{"formula": "cubic carbon (C)", "sg": "Fd-3m, #227", "case": "Rh(C), charge state +1", "xc": "HSE06", "remark": "from a small supercell, whose images affect the defect strongly", "distance between Rh and its 4 nearest C neighbours [angstrom]": 1.81, "k_stretch(Rh–C) for the 4 nearest C atoms [eV/Å²]": 30.9}